[transition-state theory on optB88-vdW//r2SCAN+rVV10] clean TiN(100), reaction RuCpEt(CO)2 → Ru(C5H5)Et(CO)* + CO* (RuCpEt(CO)2 = dicarbonyl(cyclopentadienyl)(ethyl)ruthenium) at a full inhibitor layer of acetylacetone (enol) (bound by Hacac → C5H7O2* + ½ H2; 3.4 per nm²), at a gas pressure of 10 Pa, in a 1.78 nm² simulation cell (remark: not checked against measurements; from a constrained structure, not a true saddle; with estimated vibrations): log10 of the reaction probability per collision (250 °C) = -40.1
[transition-state theory on r2SCAN+rVV10] bare amorphous HfO2, reaction Ru(dmbd)(CO)3 → RuC9H10O3* (in which its C bonds to the surface's O; Ru(dmbd)(CO)3 = tricarbonyl(2,3-dimethylbutadiene)ruthenium), 1.19 nm² cell, gas at 10 Pa (remark: this method missed its lab check on sticking probabilities; one patch of a glass that a learned potential made): Arrhenius activation energy of the reaction from the adsorbed state (250 °C) = 0.51 eV, log10 of the prefactor of the reaction from the adsorbed state in s⁻¹ (250 °C) = 11.7, log10 of the rate constant of the reaction from the adsorbed state in s⁻¹ (250 °C) = 6.8, log10 of the reverse rate constant in s⁻¹ (250 °C) = 5.6, log10 of the forward rate per site in s⁻¹, ignoring the reverse reaction (250 °C) = 3.9
[transition-state theory on r2SCAN+rVV10] bare Cu(110) surface, MoO2Cl2 adsorbed on a full inhibitor layer of aniline (bound by aniline → C6H6N* + ½ H2; 3.7 per nm²), slab cell with a surface area of 1.08 nm² (remark: not checked against measurements; it binds more strongly between the inhibitors; rates may be too high at low temperature; with estimated vibrations): Arrhenius activation energy of molecular desorption (400 °C) = 0.62 eV, log10 of the prefactor of molecular desorption in s⁻¹ (400 °C) = 16.4, log10 of the rate constant of molecular desorption in s⁻¹ (250 °C) = 10.4, log10 of the rate constant of molecular desorption in s⁻¹ (400 °C) = 11.8, log10 of the rate constant of molecular desorption in s⁻¹ (550 °C) = 12.6
[transition-state theory on rev-vdW-DF2//r2SCAN+rVV10] bare Ru(0001) surface, bis(ethylcyclopentadienyl)ruthenium adsorbed on a full inhibitor layer of FC6H4NH2 (bound by FC6H4NH2 → C6H5NF* + ½ H2; 2.5 per nm²), less one molecule per cell,, slab cell with a surface area of 1.57 nm² (remark: not checked against measurements; with estimated vibrations): Arrhenius activation energy of molecular desorption (250 °C) = 0.76 eV, log10 of the rate constant of molecular desorption in s⁻¹ (150 °C) = 9.2, log10 of the rate constant of molecular desorption in s⁻¹ (250 °C) = 11.0, log10 of the rate constant of molecular desorption in s⁻¹ (350 °C) = 12.1
[transition-state theory on optB88-vdW//r2SCAN+rVV10] bare W(110) surface, reaction [C4H9S]* + SiH3(NSi2H6) → NSi2H6* + [C4H9S]SiH3 at a full inhibitor layer of butanethiol (bound by BuSH → C4H9S* + ½ H2; 6.1 per nm²), less one molecule per cell,, at a gas pressure of 10 Pa, in a 1.48 nm² simulation cell (remark: not checked against measurements; from a constrained structure, not a true saddle; the reference layer relaxed to a lower form; the top may be a constrained point on the way into the layer; with estimated vibrations): log10 of the rate constant of the reaction from the adsorbed state in s⁻¹ (250 °C) = 0.7
[transition-state theory on r2SCAN+rVV10] methylated amorphous SiO2 with 2.8 Si-CH3/nm² and 1.4 OH/nm² (model of SiOCH), H2 adsorbed on a full inhibitor layer of (dimethylamino)dimethyl(octyl)silane (bound by SiMe2(nOct)(NMe2) + H* → SiC10H23* + C2H7N; 0.7 per nm²), at a gas pressure of 10 Pa, in a 1.45 nm² simulation cell (remark: this method missed its lab check on layers' densities and losses; one patch of a glass that a learned potential made; the slab may have a lower form): log10 of the equilibrium fractional coverage by the intact molecule, ignoring reactions (250 °C) = -7.9
[HSE06-D3(BJ)//r2SCAN+rVV10] H-terminated Si(110) (one H per top-layer Si atom), reaction Si-H* + Ru(tmm)(CO)3 → Si-Ru(CO)3(tmm·H)* (Ru(tmm)(CO)3 = tricarbonyl(trimethylenemethane)ruthenium), slab cell with a surface area of 1.25 nm² (remark: r2SCAN+rVV10 missed its lab check on barriers; from a constrained structure, not a true saddle): activation barrier (from the adsorbed state) = 1.66 eV, transition-state energy (relative to the separated reactants) = 1.22 eV